First-principles data

## zircon-type hafnium silicate, oxygen vacancy defect (Vac_O), charge +1, spin 1/2, about Cs symmetry, nucleus: Si with 3 O at 1.61 Å, with the most spin
HSE06 hybrid DFT results
remark: this charge is never the stable one
net spin on the atom (in its Voronoi cell): 0.533 electrons
net s spin on the atom (in its PAW sphere): 0.058 electrons
net p spin on the atom (in its PAW sphere): 0.114 electrons
net d spin on the atom (in its PAW sphere): 0.026 electrons

## orthorhombic SrAuIn in Pnma, no. 62, r2SCAN cell and atomic positions, with c > a > b
r2SCAN + Boltzmann transport with a constant mean free path results
remark: this method missed its lab check; the mean Hall coefficient's sign depends on the scattering that is assumed; the bands' parts of the mean Hall coefficient nearly cancel, so unequal scattering could change even its sign
ordinary weak-field Hall coefficient at 295 K (negative if electron-like) (field along a): -1.25 ×10⁻¹⁰ m³/C
ordinary weak-field Hall coefficient at 295 K (negative if electron-like) (field along b): -1.60 ×10⁻¹⁰ m³/C
ordinary weak-field Hall coefficient at 295 K (negative if electron-like) (field along c): 0.718 ×10⁻¹⁰ m³/C
ordinary weak-field Hall coefficient at 295 K (negative if electron-like) (averaged over directions): -0.713 ×10⁻¹⁰ m³/C

## amorphous InGaZnO₄ with 6.9×10¹⁴ OH/cm², reaction [C6H5N]H* + Hf(NMe2)4 → [C6H5N]Hf(NMe2)3* + HNMe2 (Hf(NMe2)4 = tetrakis(dimethylamido)hafnium) at a full inhibitor layer of aniline (bound by aniline + OH* → C6H6N* + H2O; 4.3 per nm²), in-plane cell area 1.16 nm²
r2SCAN+rVV10 results
remark: not checked against measurements; a higher saddle may lie on the way; from a constrained structure, not a true saddle; one patch of a glass that a learned potential made; the slab has a lower form
transition-state energy (relative to the separated reactants): 2.23 eV
activation barrier (from the adsorbed state): 3.08 eV

## methyl-terminated amorphous SiO₂ with residual OH (2.8 Si-CH₃ and 1.4 OH per nm²), a model of SiOCH, reaction Ru(dmbd)(CO)3 → Ru(dmbd)(CO)2* + CO (Ru(dmbd)(CO)3 = tricarbonyl(2,3-dimethylbutadiene)ruthenium) at a full inhibitor layer of (dimethylamino)trimethylsilane (bound by SiMe3(NMe2) + H* → SiC3H9* + C2H7N; 0.7 per nm²), in-plane cell area 1.45 nm²
HSE06-D3(BJ)//r2SCAN+rVV10 results
remark: not checked against measurements; a product has no bond to the surface, and might desorb; one patch of a glass that a learned potential made; the slab may have a lower form
reaction energy (from the separated reactants to the adsorbed products): 0.99 eV
reaction energy (from the separated reactants to the separated products): 1.18 eV

## amorphous Si₃N₄ with 4.3 NH₂ and 4.3 NH per 100 Å² of surface, reaction MoCl5 → MoCl5* (in which the surface's Si-N bond parts), in-plane cell area 1.16 nm²
rev-vdW-DF2//r2SCAN+rVV10 results
remark: not checked against measurements; its edge-sharing tetrahedra may be unusually reactive; one patch of a glass that a learned potential made; the slab has a lower form
reaction energy (from the separated reactants to the adsorbed products): -1.43 eV

## amorphous-phase In₂O₃, O atom (bonded to 4 In at 2.15 to 2.39 Å), quenched, defect-free, sample ID 4
r2SCAN with semicore states results
remark: such values missed their lab check; a learned potential made the glass
quadrupole coupling C_Q of ¹⁷O: 3.27 MHz

## amorphous indium gallium zinc oxide with an atomic ratio of In:Ga:Zn = 2:1:1, O atom (neighbours Zn at 1.95 Å (which has 4 O), Zn at 2.01 Å (4 O), In at 2.04 Å (4 O), Zn at 2.34 Å (5 O); 3.06 Å from the defect) at an O vacancy (charge 0; the missing O was bonded to 3 In and 1 Zn; nearest metals Zn at 1.7 Å, In at 2.1 Å, In at 2.1 Å, In at 2.6 Å and In at 3.5 Å)
LAK on r2SCAN geometries results
remark: such values missed their lab check; a learned potential made the glass
quadrupole coupling C_Q of ¹⁷O: -2.08 MHz
field-gradient asymmetry η: 0.57

## Hf3Ge2 in P4/mbm, r2SCAN structure
HSE06 hybrid DFT results
ballistic conductance per area (across the (001) plane): 0.496 ×10¹⁵ S/m²
ballistic conductance per area (across the (100) plane): 0.423 ×10¹⁵ S/m²
ballistic conductance per area (across the (110) plane): 0.395 ×10¹⁵ S/m²
ballistic conductance per area (across the (101) plane): 0.499 ×10¹⁵ S/m²
ballistic conductance per area (across the (111) plane): 0.486 ×10¹⁵ S/m²